* Mg2LaCu2 (I4/mmm, No. 139), on the lattice of Mg2LaPt2: PBEsol DOS within ~0.2 eV of EF 0.621 states/eV per atom, intraband plasma frequency ωp (isotropic average) 5.313 eV, bare in-plane plasma frequency ωp,ab 5.372 eV, ħω_p,c 5.192 eV, direction-averaged ρλ 10.83 10⁻¹⁶ Ω m², in-plane ρλ product 10.93 10⁻¹⁶ Ω m²
* Pt2Al3 (P-3m1, No. 164): HSE12s calculated band gap 0.00 eV
* β-BaZrP2O8: MS-PBEl E_form -2.86 eV per atom
* M'-yttrium tantalate (P2/c, No. 13): PBEsol (remark: without LO-TO splitting) highest phonon wavenumber at q = 0 (without LO–TO splitting) 801 1/cm [measured: highest zone-centre phonon 818 cm⁻¹ (M' (modified monoclinic), powder, Raman-active modes only, Raman spectroscopy)]